First-principles data

| formula | symmetry | case | theory | result |
|---|---|---|---|---|
| (100) CeCo2Si2 surface | I4/mmm, #139 | 5.8 Å thin film | DFT-r2SCAN | γ_surf 2.1 J m-2 |
| orthorhombic CrI2 | - | freestanding sheet, 1 layer thick | PBE+D3(BJ) | maximum atom-resolved spin moment 3.438 μ_B |